First-principles data

At the transition-state theory on r²SCAN+rVV10 (no better than guessing on published processes) level, the initial uptake of Hf(NO3)4 after the inhibitor bis(dimethylamino)dimethylsilane (100 Pa; a full layer wherever it stays) on adsorbate-free W(110) against non-crystalline Si3N4 with 4.3 NH2 and 4.3 NH per square nanometre (gas-phase precursor at a pressure of 10 Pa) (remark: this method missed its lab check on sticking probabilities; first steps on ideal surfaces, not a film's selectivity; one patch of a glass that a learned potential made; the slab has a lower form; this approach missed its lab check on selectivity; uptake on Si3N4 may be too high; uptake on W(110) may be too high) shows a log10 of the W(110)/Si3N4 uptake rate ratio at 150 °C of 0.0, a log10 of the W(110)/Si3N4 uptake rate ratio at 250 °C of 0.7 and a log10 of the W(110)/Si3N4 uptake rate ratio at 350 °C of 1.7.
At the r²SCAN+rVV10 level, H2S on fluorinated monoclinic HfO2(001) with F_br at 7.6 nm⁻² (molecularly adsorbed at 0.95 per nm²) (remark: not checked against measurements; one of several forms of this termination; the surface is metastable, as it has a lower form) shows an E_slab+ads − E_slab − E_ads,free of -0.93 eV.
At the PBEsol level, the densely packed, square-faceted A step on the (111) facet of NiSi2 (CaF2 type, unreconstructed, intact Si-Ni-Si terrace layer, step height 1 layer, vicinal plane (113), terrace width 5.5 Å, 3rd lowest-energy edge (PBEsol, midpoint μ), min. CN = 4 at Ni, ΔN_Si = −1 per period vs. bulk + terraces, for Ni with CN = 7 (r_cut = 2.80 Å)) shows a displacement Δz from the ideal bulk site along the outward normal of the vicinal surface of -0.08 Å, an average bond length change relative to bulk of -1.0 % and a mean energy of the filled d states (E_F set to zero) of -3.23 eV.
At the LAK on r²SCAN geometries level, an O atom (bonded to 3 In and 1 Ga; 2.94 Å from the defect) at an O vacancy (charge 0; the missing O was bonded to 2 In and 1 Ga; nearest metals In at 1.6 Å, In at 1.8 Å, In at 2.7 Å, Ga at 2.8 Å and Ga at 3.4 Å) in In-Ga-Zn oxide (amorphous, 2:1:1 metal atomic ratio) (remark: such values missed their lab check; a learned potential made the glass) shows an electric quadrupole coupling constant C_Q of the O-17 nucleus of 3.65 MHz.
At the r²SCAN-D4//PBE0-D3(BJ) level, the gas-phase reaction Cu(iPr-amd)2 → Cu(iPr-amd) + iPr-amd (iPr-amd: N,N'-diisopropylacetamidinato) (remark: not checked against measurements) shows a bond dissociation enthalpy, ΔH_298 of 285.3 kJ/mol.
At the PBEsol level, a single Nb self-diffusion hop by the vacancy mechanism in Nb3Al in Pm-3n (d = 3.18 Å, Δ(x, y, z) = (-0.25, 0.5, -0.25) in fractional coordinates) (remark: not checked against measurements; the lattice has imaginary phonons in one or more functionals) shows a saddle-point energy relative to the initial state of 1.34 eV.
At the ωB97M-V//ωB97X-D3(BJ) level, the gas-phase ion-pair formation e⁻ + SnMe3(NH2) → SnMe3⁺ + NH2⁻ + e⁻ (remark: not checked against measurements) shows a thermodynamic threshold energy at 0 K of 8.94 eV.
At the r²SCAN ΔSCF on r²SCAN+rVV10 geometries level, an N atom (bonded to H and 2 C, and to Ti of the surface) of intact adsorbed HNMe2 on bare TiN(100) surface (areal coverage of 0.86 per square nanometer) (remark: not checked against measurements) shows an initial-state part of the N 1s shift (relative to N bonded to H and 2 C in gaseous HNMe2, after adding the adsorbate-free surface's work function) of 1.59 eV.
According to HSE06, Sn on S's site in wurtzite CdS in P63mc (remark: this charge state isn't settled) has a d_min(Sn–Cd), q = 0 of 2.72 Å, a magnitude of the Sn displacement from its lattice site for defect charge 0 of 0.05 Å, a d_min(Sn–Cd), q = -1 of 2.66 Å and a magnitude of the Sn displacement from its lattice site for defect charge -1 of 0.07 Å.
At the rev-vdW-DF2 level, the band of the O-H stretch of hydrogen-bonded OH bonded to two Al (the 3rd highest in wavenumber of 3 such; one mode per cell) at the reacting site after the step O-H* + MoF6 → O-MoF5* + HF on hydroxylated α-Al2O3(0001) surface with 15.3 bridging OH groups per nm² (supercell cross-section 1.4 nm²) (remark: such values missed their lab check in r2SCAN+rVV10; the product may have lower forms) shows a ν̃_harm of 3502 cm^-1.
According to HSE06-D3(BJ)//r²SCAN+rVV10, the reaction Si2Cl6(g) → Si2Cl5* + Cl* (dissociative adsorption) at two bonded surface atoms (bare Si and bare Si) on otherwise hydrogen-terminated Si(110) surface (slab area 1.25 nm² per cell) (remark: r2SCAN+rVV10 missed its lab check on barriers) has an activation energy E_a measured from the adsorbed state of 0.27 eV, a transition-state energy relative to the separated reactants of -0.33 eV, a backward energy barrier of 2.16 eV and an overall energy barrier (largest rise from any state to a subsequent one) of 0.27 eV.
At the r²SCAN level, Sc on Sn's site in rutile SnO2 in P42/mnm (charge -1) (remark: such values missed their lab check, which had only other elements) shows a Sn 3d ΔBE (initial state, defective minus perfect crystal, 2-atom average at 3.2 Å from the defect center) of -0.49 eV and a Sn 3d ΔBE (initial state, defective minus perfect crystal, 3-atom average at 3.7 Å from the defect center) of -0.37 eV.
According to r²SCAN+rVV10, Pca2_1 ZrO2:(Y,Ga) with 3.12% Y and 3.12% Ga on the cation sublattice and 1.56% charge-compensating V_O on the O sublattice (all stresses relaxed to zero, one SQS model Zr30YGaO63, homogeneous (not domain-wall) switching with polar and spacer layers swapped) has a volume per cation at the transition state of 34.05 Å3 and a calculated E_g (at the transition state) of 4.15 eV.
At the scalar-relativistic CCSD(T) level, the Si + Mo system (two neutral atoms in free space) (lowest-energy electronic solution found, vs. two non-interacting atoms) (remark: not checked against measurements) shows a pair potential V(r) at r = 1.2 Å of 42.55 eV, a pair potential V(r) at r = 1.4 Å of 16.40 eV, a pair potential V(r) at r = 1.5 Å of 9.637 eV, a pair potential V(r) at r = 1.6 Å of 5.204 eV, a pair potential V(r) at r = 1.8 Å of 0.384 eV and a pair potential V(r) at r = 2 Å of -1.395 eV.
According to PBE0-D3(BJ)//ωB97X-D3(BJ), NH2⁻ formation from GeH(NH2)2 by gas-phase DEA with loss of neutral GeH(NH2) (remark: not checked against measurements) has a thermodynamic threshold energy at 0 K of 1.35 eV.
At the rev-vdW-DF2 level, the reaction Sc(Me-amd)2* + H* → Sc(Me-amd)* + HMe-amd* on Al/Sc-terminated Al3Sc(111) (HMe-amd: N,N'-dimethylacetamidine, Me-amd: N,N'-dimethylacetamidinate) (remark: this method puts whole depositions too far uphill) shows a surface reaction energy ΔE, each adsorbate in its own cell of 1.11 eV.